{"compound": "3C-SiC:Tl (F-43m, 1.56% of Si sites, [Tl] = 7.6×10²⁰ cm⁻³)", "system": "regularly spaced neutral dopants, constrained to the pristine r2SCAN cell, no SO coupling", "method": "TASK on r2SCAN geometries", "remark": "not checked against measurements; its carriers are neither clearly free nor bound", "ΔEC on doping (host-core aligned) [eV]": 0.082, "Bloch spectral weight of the CB edge [%]": 96, "Tl share of the CB edge [%]": 1.4, "conduction-band-edge spin splitting ΔEc (minority − majority) [eV]": 0.003}